Calculations on the (100) surface of ZrSiSe in P4/nmm (thickness t = 5.4 Å) with DFT-PBE yield a WF of 4.4 eV.
With DFT-PBEsol, we obtain for P substituting for S in a sheet of MoS2 (with 4.17% phosphorus) a net magnetic moment of the simulation cell (spin only) of 1 Bohr magnetons and a highest spin magnetic moment among all atomic sites of 0.138 Bohr magnetons.
With DFT-PBEsol, we obtain for ordered Ge0.875Si0.125 in C2/m a lattice parameter a of 11.28 Å, a lattice parameter b of 7.994 Å, a lattice constant c of 8.003 Å and a conventional unit cell angle β of 90.00 deg.
Calculations on the (11-20) surface of Ga4P2AsSb in R3m (thickness t = 8.1 Å) with PBE+D3 (remark: doubtful: it includes the strain energy of another functional's geometry) yield an E_surf of 0.7 J/m2.